{"compound": "Co growth on Co(0001) by thermal ALD with Co(tmeda)Cl₂ and HCHO pulses, in that order", "system": "doses: 10 Pa for 2 s then 100 Pa for 10 s, with 5 s purges, tmeda: tetramethylethylenediamine", "method": "a mean-field microkinetic model on optB88-vdW//rev-vdW-DF2 (worse than guessing on published processes)", "remark": "this model missed its lab check; the model has no sink for the precursor's carbon, so any that stays limits growth; saturation is unsure, as dense layers rebuild the surface; no growth of Co; that may be false, as this functional puts deposition too far uphill", "net growth per cycle (GPC) of Co at 300 °C [atoms/nm²]": 0.0098}
{"compound": "thermal ALD of CoSi2 on Co/Si-terminated CoSi2(110) from Co(acac)3, then SiH2I2", "system": "doses: 10 Pa for 2 s then 100 Pa for 10 s, with 5 s purges, acac: acetylacetonate", "method": "a mean-field microkinetic model on r2SCAN+rVV10//rev-vdW-DF2 (worse than guessing on published processes)", "remark": "this model missed its lab check; the model has no sink for the precursor's carbon, so any that stays limits growth; no growth of CoSi2, with solid C favoured; that may be false, as this functional puts deposition too far uphill", "net growth per cycle (GPC) of Co at 400 °C [atoms/nm²]": 0.00, "net growth per cycle (GPC) of Si at 400 °C [atoms/nm²]": 0.00}
{"compound": "thermal ALD of CoAl on Al/Co-terminated CoAl(110) from Co(EtCp)2, then AlCl3, then H2", "system": "doses: 10 Pa for 2 s then 100 Pa for 10 s then 100 Pa for 10 s, with 5 s purges", "method": "a mean-field microkinetic model on r2SCAN+rVV10//rev-vdW-DF2 (worse than guessing on published processes)", "remark": "this model missed its lab check; the model has no sink for the precursor's carbon, so any that stays limits growth; the slab's lower magnetic state isn't used; no growth of CoAl; that may be false, as this functional puts deposition too far uphill", "net growth per cycle (GPC) of Co at 100 °C [atoms/nm²]": 0.0056}
{"compound": "CoCp2/SiH₄/H₂ thermal ALD of CoSi on Co/Si-terminated CoSi(100)", "system": "doses: 10 Pa for 2 s then 100 Pa for 10 s then 100 Pa for 10 s, with 5 s purges", "method": "a mean-field microkinetic model on rev-vdW-DF2 (worse than guessing on published processes)", "remark": "this model missed its lab check; growth from the precursor alone may be false; the model has no sink for the precursor's carbon, so any that stays limits growth; no growth of CoSi; that may be false, as this functional puts deposition too far uphill", "net growth per cycle (GPC) of Co at 100 °C [atoms/nm²]": 0.00, "net growth per cycle (GPC) of Si at 100 °C [atoms/nm²]": 0.00, "net growth per cycle (GPC) of Co at 200 °C [atoms/nm²]": 0.00, "net growth per cycle (GPC) of Si at 200 °C [atoms/nm²]": 0.00}